Hf2In3Zr [Cmmm]
functional: DFT-PBEsol
Debye characteristic temperature from elastic data: 279.7 K

As3In5Sb2 [Imm2]
functional: PET-MAD-S 1.6 (machine-learned potential)
Debye characteristic temperature from elastic data: 213.3 K

Sr3PbS4 [Pm-3m]
functional: DFT (LDA)
Debye characteristic temperature from elastic data: 303.1 K

As3BIn3Sb [R3m]
functional: DFT-PBEsol
Debye characteristic temperature from elastic data: 260.2 K

Ge3HfO8 [P2/m]
functional: DFT-PBEsol
Debye characteristic temperature from elastic data: 637.2 K

AgPY [P-6m2]
functional: hybrid DFT (HSE06)
Debye characteristic temperature from elastic data: 296.6 K

Ag4Au3 [Immm]
functional: DFT-PBEsol
Debye characteristic temperature from elastic data: 203.1 K

InNZr2 [R-3m]
functional: DFT (r2SCAN)
Debye characteristic temperature from elastic data: 416.3 K

Cd4S4TeZn [I-4]
functional: DFT-PBEsol
Debye characteristic temperature from elastic data: 220.6 K

Cs2Hf2Hg3S8 [P-1]
functional: DFT-PBEsol
Debye characteristic temperature from elastic data: 127.2 K

AgGaO8Se2 [C2/m]
functional: DFT-PBEsol
Debye characteristic temperature from elastic data: 312.5 K

BaNa2P2Sr [P-4m2]
functional: N12
Debye characteristic temperature from elastic data: 230.8 K

AgBaO4 [P-1]
functional: LC-ωPBE
Debye characteristic temperature from elastic data: 256.4 K

Ba2Mn2Ni2SbAs3 [C2]
functional: SevenNet-l3i5 (machine-learned potential)
Debye characteristic temperature from elastic data: 188.8 K

AuBiRb2 [Cmcm]
functional: DFT-PBEsol
Debye characteristic temperature from elastic data: 95.41 K

MgWSe4 [P2/c]
functional: DFT-PBEsol
Debye characteristic temperature from elastic data: 200.0 K

IrKO2 [P6_3/mmc]
functional: DFT-PBEsol
Debye characteristic temperature from elastic data: 423.2 K

TiTa3Si2 [Fmm2]
functional: DFT-PBEsol
Debye characteristic temperature from elastic data: 439.9 K

Mg4HgZnTe6 [P3m1]
functional: DFT-PBEsol
Debye characteristic temperature from elastic data: 169.3 K

As6Ge3MgZn2 [C2]
functional: DFT-PBEsol
Debye characteristic temperature from elastic data: 291.2 K

GeSi3O8 [C2/m]
functional: DFT-PBEsol
Debye characteristic temperature from elastic data: 1023 K

AgAl3Ti4 [Pmmm]
functional: DFT-PBEsol
Debye characteristic temperature from elastic data: 448.5 K

CdRh2Zn3 [Cmmm]
functional: DFT-PBEsol
Debye characteristic temperature from elastic data: 334.5 K

C2CoMg2Ni5 [I4/mmm]
functional: DFT (r2SCAN)
remark: doubtful
Debye characteristic temperature from elastic data: 520.4 K

marcasite FeS2, at 2 GPa
functional: DFT-PBEsol
Debye characteristic temperature from elastic data: 735.9 K
observed: FeS2 (Pa-3) at ambient pressure: Debye temperature 620 K (calorimetric, high-temperature value from specific heat)

Pt2CdGa [P4/mmm]
functional: DFT-PBEsol
Debye characteristic temperature from elastic data: 233.2 K

IrO4Rb4 [C2/m]
functional: DFT-PBEsol
Debye characteristic temperature from elastic data: 201.9 K

Ba3Lu2Se6 [I4/mmm]
functional: DFT-PBEsol
Debye characteristic temperature from elastic data: 172.6 K

Bi3CuO6 [P2/m]
functional: DFT-PBEsol
Debye characteristic temperature from elastic data: 271.9 K

As4B2GaIn [Amm2]
functional: DFT-PBEsol
Debye characteristic temperature from elastic data: 376.9 K

AlMnV [I4mm]
functional: DFT-PBEsol
Debye characteristic temperature from elastic data: 584.2 K

Bi4CaMg5 [P-3m1]
functional: DFT (r2SCAN)
Debye characteristic temperature from elastic data: 198.3 K